Within Boltzmann equation in r2SCAN+U, with K's mass set to 85.5, RbKNi4Co2O12 (C2/m, No. 12) (temperature: 300, mass of: K, mass: 85.5) is found to have a mean lattice thermal conductivity at 300 K by the Boltzmann equation in r2SCAN+U, with one element's mass changed of 43.24 W/(m K), a lattice thermal conductivity in its best direction at 300 K by the Boltzmann equation in r2SCAN+U, with one element's mass changed of 68.45 W/(m K), a lattice thermal conductivity in its worst direction at 300 K by the Boltzmann equation in r2SCAN+U, with one element's mass changed of 1.59 W/(m K), a ratio of the best direction's lattice thermal conductivity to the worst's at 300 K by the Boltzmann equation in r2SCAN+U, with one element's mass changed of 43.09, a mean lattice thermal conductivity with one isotope of each element at 300 K by the Boltzmann equation in r2SCAN+U, with one element's mass changed of 47.20 W/(m K) and a mean width of the phonons, as a share of their frequency, at 300 K by the Boltzmann equation in r2SCAN+U, with one element's mass changed of 0.58 %. MgNiO2 (R-3m, No. 166) (temperature: 300, mass of: Mg, mass: 58.7) was studied in Boltzmann equation in r2SCAN+U, with Mg's mass set to 58.7 (remark: without scattering by spins), where its mean lattice thermal conductivity at 300 K by the Boltzmann equation in r2SCAN+U, with one element's mass changed equals 25.54 W/(m K), its lattice thermal conductivity in its best direction at 300 K by the Boltzmann equation in r2SCAN+U, with one element's mass changed equals 26.22 W/(m K), its lattice thermal conductivity in its worst direction at 300 K by the Boltzmann equation in r2SCAN+U, with one element's mass changed equals 25.20 W/(m K), its ratio of the best direction's lattice thermal conductivity to the worst's at 300 K by the Boltzmann equation in r2SCAN+U, with one element's mass changed equals 1.04, its mean lattice thermal conductivity with one isotope of each element at 300 K by the Boltzmann equation in r2SCAN+U, with one element's mass changed equals 26.63 W/(m K) and its lattice thermal conductivity along a at 300 K by the Boltzmann equation in r2SCAN+U, with one element's mass changed equals 25.20 W/(m K).